First-principles data

Crystal, Symmetry, Case, Method, Remark, Result
pristine Ir(111), -, "C atom (bonded to 3 H and N; one of 8 alike) of intact adsorbed Zr(NMe2)4, coverage 0.98 per nm²", RPBE ΔSCF on r²SCAN+rVV10 geometries, not checked against measurements, "C 1s core-electron binding energy shift ΔCEBE relative to C with 3 H and N as bonded neighbours in Zr(NMe2)4 vapour, after adding the work function of the surface without the adsorbate -0.90 eV"
"SiO₂ (amorphous, 4.1 surface OH per nm²)", -, "C atom (in a molecule with no bond to the surface; bonded to 3 H and Ga; C-Ga 1.96 Å) of intact adsorbed GaMe3, coverage 0.69 per nm²", PBEsol ΔSCF on r²SCAN+rVV10 geometries, "not checked against measurements; one small patch, and a learned potential made the glass; the surface is metastable, as it has a lower form", C 1s XPS chemical shift vs. gas-phase Ga(CH3)3 (C bonded to 3 H and Ga) -0.84 eV
bare RuAl(110), -, "C atom (bonded to 3 H and C) of intact adsorbed EtSH, coverage 1.00 per nm²", RPBE ΔSCF on r²SCAN+rVV10 geometries, "not checked against measurements; at best metastable, as a reacted form is lower; the hole is probably overscreened in this small cell", "core-level C 1s binding-energy shift (relative to C bonded to 3 H and C in gaseous EtSH, after adding the adsorbate-free surface's work function) -0.89 eV"
1 ML H(fcc)/Ru(0001), -, "C atom (in C11H24N3Zr, which has no bond to the surface; bonded to 3 H and N; C-N 1.44 Å) of reacted ZrCp(NMe2)3 (turned into C11H24N3Zr (with H from the slab, with no bond to the surface)), coverage 0.99 per nm²", PBEsol ΔSCF on r²SCAN+rVV10 geometries, "not checked against measurements; other products may be lower; the hole is probably overscreened in this small cell; a charge-transfer final state, so the main line may lie higher", "ΔBE(C 1s) vs. C bonded to 3 H and N in CpZr(NMe2)3(g), after adding the work function Φ of the adsorbate-free surface 0.52 eV"
pristine NiAl (110) facet, -, "C atom (in C5CrO5; bonded to Cr, and to 2 Ni and 2 Al of the surface) of reacted Cr(CO)6 (split into C5CrO5 (on Al and Ni) and CO (on Ni)), coverage 1.08 per nm²", r²SCAN ΔSCF on r²SCAN+rVV10 geometries, not checked against measurements; other products may be lower, "carbon 1s binding energy plus the work function of the adsorbate-free surface, relative to the 1s binding energy of carbon bonded to oxygen and chromium in Cr(CO)₆ vapor -6.05 eV; initial-state part of the C 1s shift (relative to C bonded to O and Cr in gaseous Cr(CO)6, after adding the adsorbate-free surface's work function) -2.19 eV; final-state (screening) part of the C 1s shift (relative to C bonded to O and Cr in gaseous Cr(CO)6, after adding the adsorbate-free surface's work function) -3.86 eV"
pristine p(2×2)-reconstructed Si(100) with buckled dimers, -, "C atom (bonded to H and 2 C, and to Si of the surface) of intact adsorbed Pt(MeCp)Me3, coverage 0.85 per nm²", PBEsol ΔSCF on r²SCAN+rVV10 geometries, "not checked against measurements; partly dissociated, with a bond stretched by over 18%; at best metastable, as a reacted form is lower", "core-level C 1s binding-energy shift (relative to C bonded to H, 2 C and Pt in gaseous Pt(MeCp)Me3, 1.41, 1.43 and 2.33 Å from its heavy neighbours) -0.75 eV"
4H-SiC, P6₃mc, "H at an interstitial site neighboring N at an interstitial site (Hᵢ–Nᵢ), 4H polytype, charge 0, on the C site with 4 Si at 1.88 to 1.90 Å, atom: C with 1 H at 1.09 Å, 1 N at 1.41 Å and 2 Si at 1.81 Å, 1.1 Å from the defect", PBEsol ΔSCF on r²SCAN geometries, such values missed their lab check; it made C-H's shift too negative, C 1s core-level shift relative to the same site in the perfect crystal 0.66 eV; C 1s BE shift referenced to the mean over C sites in the pristine host 0.64 eV
bare monoclinic HfO2(-111), -, "C atom (bonded to H and 2 C) of intact adsorbed hexafluoroacetylacetone (enol), coverage 0.76 per nm²", PBEsol ΔSCF on r²SCAN+rVV10 geometries, "not checked against measurements; at best metastable, as a reacted form is lower", C 1s binding energy minus that of C attached to H and 2 C in gas-phase hexafluoroacetylacetone -2.05 eV
pristine Al(111), -, "C atom (bonded to H, N and C; one of 2 alike) of intact adsorbed pyridine, coverage 0.91 per nm²", r²SCAN ΔSCF on r²SCAN+rVV10 geometries, not checked against measurements, "core-level C 1s binding-energy shift (relative to C bonded to H, N and C in gaseous pyridine, after adding the adsorbate-free surface's work function) -1.89 eV; initial-state part of the C 1s shift (relative to C bonded to H, N and C in gaseous pyridine, after adding the adsorbate-free surface's work function) 1.66 eV; final-state (screening) part of the C 1s shift (relative to C bonded to H, N and C in gaseous pyridine, after adding the adsorbate-free surface's work function) -3.55 eV"
SiO₂/4H-SiC stack with (0001) and (000-1) interfaces, -, C atom (bonded to 1 H at 1.08 Å and 3 Si at 1.86 to 1.87 Å; bonded to the added H; 0.8 Å into the 4H-SiC from the interface at the C face (000-1) of 4H-SiC) at interstitial H (charge 0; spin moment 1 μB; 0.3 Å into the amorphous SiO2 from the interface at the C face (000-1) of 4H-SiC) in a stack, PBEsol ΔSCF on HSE06 geometries, atoms' shifts narrowly missed their lab check; one small model of the interface; the mean of any spin-split line, defect-induced shift in the C 1s binding energy of the same atom -0.29 eV
pristine Mo(110), -, "C atom (bonded to 2 H and C, and to 3 Mo of the surface) of intact adsorbed C2H4, coverage 0.89 per nm²", r²SCAN ΔSCF on r²SCAN+rVV10 geometries, "not checked against measurements; at best metastable, as a reacted form is lower", "C 1s binding energy shift with respect to C bound to 2 H and another C in gaseous C₂H₄ (adsorbate-free surface's work function added) -1.89 eV; C 1s BE shift due to initial-state effects (reference: C attached to 2 H and one other C in an isolated C₂H₄ molecule, after addition of the work function of the surface without adsorbate) 1.78 eV; final-state contribution to the C 1s core-level shift relative to C bonded to 2 H and C in gas-phase C₂H₄ after adding the work function of the adsorbate-free surface -3.67 eV"
bare Co(0001), -, "C atom (in C4H4S; bonded to H and C, and to 3 Co of the surface) of reacted thiophene (rearranged), coverage 1.19 per nm²", r²SCAN ΔSCF on r²SCAN+rVV10 geometries, not checked against measurements; other products may be lower, "core-level C 1s binding-energy shift (relative to C bonded to H, C and S in gaseous thiophene, after adding the adsorbate-free surface's work function) -2.12 eV; initial-state part of the C 1s shift (relative to C bonded to H, C and S in gaseous thiophene, after adding the adsorbate-free surface's work function) 1.26 eV; final-state (screening) part of the C 1s shift (relative to C bonded to H, C and S in gaseous thiophene, after adding the adsorbate-free surface's work function) -3.38 eV"
pristine W(110), -, "C atom (bonded to H, 2 C and Ru, and to W of the surface) of intact adsorbed RuCp2, coverage 0.88 per nm²", r²SCAN ΔSCF on r²SCAN+rVV10 geometries, "not checked against measurements; partly dissociated, with a bond stretched by over 18%", "C 1s core-level shift relative to C bonded to H, 2 C and Ru in gas-phase RuCp2 (adsorbate-free surface's work function added) -0.58 eV; initial-state part of the C 1s shift (relative to C bonded to H, 2 C and Ru in gaseous RuCp2, after adding the adsorbate-free surface's work function) 2.27 eV; final-state (screening) part of the C 1s shift (relative to C bonded to H, 2 C and Ru in gaseous RuCp2, after adding the adsorbate-free surface's work function) -2.85 eV"
β-Si₃N₄ (0001) facet functionalized with NH₂ at 6.0/nm² and NH at 6.0/nm², -, "C atom (in C5HF6O2, which has no bond to the surface; bonded to O and 2 C; one of 2 alike) of reacted hexafluoroacetylacetone (enol) (split into C5HF6O2 (with no bond to the surface) and H (on N)), coverage 0.67 per nm²", PBEsol ΔSCF on r²SCAN+rVV10 geometries, "not checked against measurements; other products may be lower; less sure, as electrons probably drifted into a level that the hole pulls down", "C 1s binding energy shift relative to C bonded to O and 2 C in gas-phase Hhfac (heavy-atom neighbors at 1.23, 1.43 and 1.54 Å) -3.45 eV"
C, Fd-3m, "Sb on C's site, charge +1, atom: C with 3 C at 1.51 Å and 1 Sb at 1.87 Å, 1.9 Å from the defect", PBEsol ΔSCF on r²SCAN geometries, such values missed their lab check, C 1s core-level shift relative to the perfect crystal 0.25 eV
"Al₂O₃ (amorphous, 7.2 surface OH per nm²)", -, "C atom (in a molecule with no bond to the surface; bonded to H and 2 C; one of 2 alike) of intact adsorbed thiophene, coverage 0.90 per nm²", r²SCAN ΔSCF on r²SCAN+rVV10 geometries, "not checked against measurements; one small patch, and a learned potential made the glass; the surface is metastable, as it has a lower form; a bond of the surface opens", core-level C 1s binding-energy shift (relative to C bonded to H and 2 C in gaseous thiophene) -0.84 eV; initial-state part of the C 1s shift (relative to C bonded to H and 2 C in gaseous thiophene) 0.02 eV; final-state (screening) part of the C 1s shift (relative to C bonded to H and 2 C in gaseous thiophene) -0.86 eV
hydroxylated monoclinic ZrO₂ (1̄11) facet with 4.5 μ-OH groups per nm², -, "C atom (in C3H5O2; bonded to 2 H and 2 C) of reacted EtCOOH (split into C3H5O2 (on Zr) and H (on O)), coverage 0.75 per nm²", PBEsol ΔSCF on r²SCAN+rVV10 geometries, not checked against measurements; other products may be lower, core-level C 1s binding-energy shift (relative to C bonded to 2 H and 2 C in gaseous EtCOOH) -1.59 eV
"InGaZnO₄ (amorphous, 6.9 surface OH per nm²)", -, "C atom (in C2H5; bonded to 3 H and C) of reacted AlEt3 (split into C4H10Al (on O) and C2H5 (on Ga)), coverage 0.86 per nm²", r²SCAN ΔSCF on r²SCAN+rVV10 geometries, "not checked against measurements; one small patch, and a learned potential made the glass; the surface is metastable, as it has a lower form; other products may be lower", C 1s BE shift from gas-phase Et3Al (reference atom: C bonded to 3 H and C) -0.67 eV; initial-state part of the C 1s shift (relative to C bonded to 3 H and C in gaseous AlEt3) 0.46 eV; final-state (screening) part of the C 1s shift (relative to C bonded to 3 H and C in gaseous AlEt3) -1.13 eV